rev-vdW-DF2//r2SCAN+rVV10 run on clean Mo(211) surface after uptake of 8.3 N atoms/nm², reaction NH3(g) → N(surface) + 3/2 H2(g), in-plane supercell area: 0.97 nm2 (remark: r2SCAN+rVV10 missed its lab check; a rebuilt layer, which a real surface needn't reach; r2SCAN+rVV10's magnetism here may be an artefact) finished: ΔEr averaged over coverage from 0 to this value = -0.75 eV
PBEsol run on hydroxyl-terminated hexagonal La₂O₃(0001) with a surface OH density of 10.0 nm⁻², band of the O-H stretch of hydrogen-bonded OH bonded to two La and Mo (one mode per cell) at the reacting site after the step O-H* + MoO2Cl2 → O-MoO2Cl* + HCl, slab model with a cell area of 1.2 nm² (remark: such values missed their lab check in r2SCAN+rVV10; one of several forms of this termination; the product may have lower forms) finished: harmonic frequency = 3227 cm-1
PBEsol run on (101) surface of α-cristobalite SiO₂ with 4.9 Q³ silanols/nm², band of the Hf-O stretch of OH bonded to Hf (mixed with the bend of OH bonded to Hf; the 2nd highest in wavenumber of 3 such; one mode per cell) at the reacting site before the step Hf-O-H* + InMe3 → Hf-O-InMe2* + CH4 (earlier: HfCl4 binds at O-H and loses Cl as HCl, then H2O replaces the grafted group's Cl with OH, releasing HCl (three times)), slab model with a cell area of 1.6 nm² finished: average length of the stretching bonds = 1.993 Å
PBEsol (partly with r2SCAN force constants) + T-matrix and Boltzmann transport run on 4H-silicon carbide (P6₃mc, No. 186), interstitial Al, 4H phase, 1 × 10^20 cm^-3 of defects with charge +1, ignoring phonon scattering by free carriers (remark: the same calculation in r2SCAN missed its lab check on dopants that give free carriers; the defect's scattering is probably a little low; from a small supercell, whose images affect the defect strongly) finished: κL (⊥ c, 300 K) = 179 W/m·K, κph(300 K) along c = 169 W/m·K
r2SCAN+rVV10 on rev-vdW-DF2 geometries run on bare Ni(111), ordered monolayer of the thiol C11H24OS (R-SH → RS* + ½ H2, R = 11-hydroxyundecyl), 4.81 molecules per nm², 1 per cell (remark: not checked against measurements; uncertain by about 0.2 μB) finished: change in slab spin moment due to the molecular overlayer (ferromagnetic state) = -0.4 μB per molecule
HSE06 run on alpha-aluminum oxide (R3̄c, No. 167), Y–Y defect pair (Y_{Al}–Y_{Al}), charge +1, spin 1/2, about C1 symmetry, nucleus: O with 2 Al at 1.87 to 1.95 Å and 2 Y at 2.13 to 2.24 Å, 2.23 Å from the atom with the most spin finished: PAW-sphere p spin population of the atom = 0.252 electrons
PBE0-D3(BJ)//ωB97X-D3(BJ) run on the gas-phase dissociative ionization e⁻ + CoCp(CO)(OH2) → CoCp(CO) + H2O⁺ + 2 e⁻ (remark: not checked against measurements; a ground state's spin is unsure) finished: thermochemical threshold Eth(0 K) = 12.68 eV
PBEsol run on La/Sc co-substituted Sr₅Ti₄O₁₃ (Ruddlesden-Popper phase, 2 La replacing Sr and 2 Sc replacing Ti in 2 f.u.), lowest-energy arrangement found, stress-free, space group P1̄, axes of the ideal Ruddlesden-Popper cell with a ≤ b, single domain at 0 K, clamped strain (remark: the same calculation in r2SCAN+rVV10 missed its lab check) finished: isotropic average of the static dielectric tensor = 91.8, static relative permittivity along the a axis = 145, b-axis static dielectric constant = 97.3, static k value in the c direction = 32.8
r²SCAN run on amorphous In-Ga-Zn oxide (In:Ga:Zn = 1:1:2), O atom (bonded to 3 Zn; to 1 In and 3 Zn without the defect; 3.08 Å from the defect) at an O vacancy with one H 3.4 Å away (charge -1; as H on metal; the missing O was bonded to 1 Ga and 3 Zn; the metals nearest to the vacant site are Zn at 1.5 Å, Ga at 1.6 Å, Zn at 2.8 Å, Zn at 3.3 Å and Zn at 3.4 Å) (remark: such values missed their lab check; a learned potential made the glass; metals trap two of the electrons, and in HSE06 such forms are almost never as stable as charge +1) finished: oxygen-17 quadrupolar coupling C_Q = 4.67 MHz, asymmetry parameter of the nuclear quadrupole interaction = 0.42
r²SCAN run on amorphous In-Ga-Zn oxide (In:Ga:Zn = 2:3:1), O atom (bonded to 1 In and 2 Ga; 2.85 Å from the defect) at interstitial H (charge +1; as a hydroxyl; nearest metals Ga at 2.4 Å, Ga at 2.5 Å, Ga at 2.9 Å, Ga at 2.9 Å and In at 3.4 Å) (remark: such values missed their lab check; a learned potential made the glass) finished: oxygen-17 quadrupolar coupling C_Q = 6.10 MHz, asymmetry parameter of the nuclear quadrupole interaction = 0.69
PBE0-D3(BJ)/SMD//B3LYP-D4 run on Si–Si bond scission by OH⁻ in water for the silicon model cluster Si(SiH₃)₂(OH)–SiH₃, no explicit water beyond the model, etchant concentration 1 mol·L⁻¹, associative mechanism (remark: this method missed its lab check; with so few waters the separated reactants lie too high, so the etchant seems too reactive) finished: ΔG(separated reactants → product complex) at 25 °C = -105.7 kJ/mol
ωB97X-D3(BJ) run on the transition state of the gas-phase silylation Pt(MeCp)(CH3)3 + Si2Cl6 → Pt(SiCl3)(MeCp)(CH3)2 + SiCl3CH3, singlet path finished: breaking Pt–C bond length = 2.45 Å, Mayer bond order (MBO) of the Pt–C bond being broken = 0.41, Si···Si distance (breaking bond) = 3.37 Å, Mayer bond order for the silicon–silicon bond being cleaved = 0.18, Pt···Si separation in the nascent bond = 4.03 Å, MBO of the forming Pt–Si bond = 0.00
DD-r2SCAN run on wurtzite beryllia (P6₃mc, No. 186), Be-site B, total magnetic moment 1 μB for q = 0 and 0 μB for q = -1 (remark: one charge is never the lowest (negative U)) finished: configuration-coordinate difference ΔQ between the q = 0 and q = -1 equilibrium geometries = 1.58 amu^½ Å, peak atomic displacement for the 0/-1 charge-state pair = 0.27 Å
G0W0@ωB97X-D3(BJ)//ωB97X-D3(BJ) run on gaseous SiF3I, name: trifluoroiodosilane finished: BE of occupied level 1 (levels counted from the highest, degeneracies grouped) = 11.0 eV, BE of occupied level 2 (levels counted from the highest, degeneracies grouped) = 13.3 eV, BE of occupied level 3 (levels counted from the highest, degeneracies grouped) = 16.0 eV, BE of occupied level 4 (levels counted from the highest, degeneracies grouped) = 16.5 eV, BE of occupied level 5 (levels counted from the highest, degeneracies grouped) = 17.2 eV, BE of occupied level 6 (levels counted from the highest, degeneracies grouped) = 17.8 eV
r²SCAN run on bixbyite indium(III) oxide (Ia3̄, No. 206), N–N defect pair (N_{O}–N_{O}), charge +2, C2 symmetry, local vibrational mode: the only one, mainly a stretch of N-N (remark: its lab check passed, but had no case like this) finished: ¹⁴N → ¹⁵N isotope shift of the harmonic frequency with both defect N atoms substituted = -46.0 cm-1
PBEsol on r2SCAN geometries run on NbC (niobium monocarbide) (Fm3̄m, No. 225), vacancy-mediated migration of Cr, substituting for Nb, as a complex with a vacant Nb site (remark: not checked against measurements; the ideal crystal is unstable in this method; activation energies built on it missed their lab check) finished: 3D migration barrier = 4.59 eV, energy of the highest solute–vacancy exchange transition state above the lowest-energy solute–vacancy pair = 3.17 eV
DLPNO-CCSD(T)/CBS//B3LYP-D4 plus ωB97M-V/SMD solvation run on the aqueous cleavage of the Si-Sb bond of Si(OH)3-SbH2 (a cluster model of antimony-doped silicon) by F⁻, 3 further explicit waters, etchant at 1 mol/L, associative path (remark: this method missed its lab check; the change with temperature is unreliable) finished: log10 k (Eyring, per bond, k in s⁻¹, 80 °C, 1 M etchant) = 4.7
PBEsol ΔSCF on r2SCAN geometries run on m-hafnia, Cu–Al defect pair (Cuᵢ–Al_{Hf}), charge 0, atom: Al with 5 O at 1.79 to 2.04 Å and 1 Cu at 2.42 Å, part of the defect (remark: such values missed their lab check, which had only other elements) finished: Al 2p core-level binding energy shift relative to substitutional Al on the Hf site in charge state -1 = -0.02 eV
r2SCAN + a Boltzmann size-effect model run on monoclinic CoGe (C2/m), averaged over orientations, single crystal with fully diffuse surfaces (remark: not checked against measurements; its bulk resistivity comes from a calculation that missed its lab check) finished: resistivity at 295 K for a film thickness of 5 nm = 53.8 μΩ-cm, resistivity at 295 K for a film thickness of 10 nm = 42.4 μΩ-cm, resistivity at 295 K for a film thickness of 20 nm = 36.3 μΩ-cm, resistivity at 295 K for a film thickness of 50 nm = 32.8 μΩ-cm
ωB97M-V/SMD//B3LYP-D4 run on acid hydrolysis reaction of SiF₃-OSn(OH)₃ with H₃O⁺ (aqueous Si–O cleavage, Sn silicate cluster model), 3 additional explicit water molecules, 1 M etchant, associative mechanism (remark: this method missed its lab check; a structure keeps a stray imaginary mode; the metal has fewer neighbors than in many solids, so may react far more easily than its film; the metal may hold too few waters; forms with a further bridge, which can be much lower, were left out) finished: activation free energy at 25 °C (largest rise from the reactants or any earlier minimum) = 41.5 kJ/mol, log10 k (Eyring, per bond, k in s⁻¹, 25 °C, 1 M etchant) = 5.5
harmonic transition-state theory on rev-vdW-DF2 run on ring opening of adsorbed cyclo[C(CH₃)(O)CHCHCHCH] to CH₃C(O)CHCHCHCH* on Pt(111) (remark: this method missed its lab check on barriers) finished: base-10 logarithm of the forward reaction rate constant in s⁻¹ at 200 °C = 5.3, base-10 logarithm of the forward reaction rate constant in s⁻¹ at 300 °C = 6.8, base-10 logarithm of the forward reaction rate constant in s⁻¹ at 400 °C = 7.9, log10 of the reverse rate constant in s⁻¹ at 300 °C = 2.4
r2SCAN ΔSCF on r2SCAN+rVV10 geometries run on bare TiN(100), surface Ti atom (bonded to 5 N, and to Ga of the adsorbate; 0.1 Å below the adsorbate-free surface's top heavy atom) beside intact adsorbed GaCl3, coverage 0.86 per nm² (remark: its lab check passed, but had no case like this; partly dissociated, with a bond stretched by over 18%; its calibration, in a metal, may not carry over; at best metastable, as a reacted form is lower) finished: Ti 2p3/2 BE (vs. EF, one-point calibration to experiment) = 454.87 eV
rev-vdW-DF2 run on gaseous Os(C18H30)(cod) (C18H30 has SMILES CCc1c(CC)c(CC)c(CC)c(CC)c1CC), from the P1̄ crystal, 2 f.u. per primitive cell, hypothetical, assumed isostructural with the Ru analogue finished: total dipole moment = 3.35 D, average Os–C bond length = 2.220 Å
HSE06 on r2SCAN geometries run on a-InGaO (In:Ga = 1:1), H atom (neighbours Ga at 1.54 Å (which has 3 O), In at 2.02 Å (6 O); nearest O at 2.27 and 2.38 Å) at an O vacancy with one H 3.2 Å away (charge -1; as H on metal; the missing O was bonded to 1 In and 2 Ga; the metals nearest to the vacant site are In at 1.7 Å, Ga at 1.7 Å, Ga at 2.2 Å, Ga at 2.6 Å and Ga at 3.5 Å) (remark: such values missed their lab check, which had only other elements; a learned potential made the glass; metals trap two of the electrons, and in HSE06 such forms are almost never as stable as charge +1; includes a lasting rearrangement of the glass) finished: C_Q(²H) = 0.094 MHz, asymmetry parameter of the nuclear quadrupole interaction = 0.21